Task: estimate the LDA result for NbNi2Al (P63/mmc, no. 194) (remark: doubtful: it includes the strain energy of another functional's geometry).
Answer: enthalpy of formation -0.5 eV atom⁻¹

Task: estimate the PBEsol result for TaIrSi (F-43m, no. 216).
Answer: enthalpy of formation -0.7 eV atom⁻¹

Task: estimate the PBEsol result for HfZr2N2 (Immm, no. 71).
Answer: enthalpy of formation -1.6 eV atom⁻¹

Task: estimate the vdW-DF3-opt1 result for Y2GaTe (R-3m, no. 166).
Answer: enthalpy of formation -1.0 eV atom⁻¹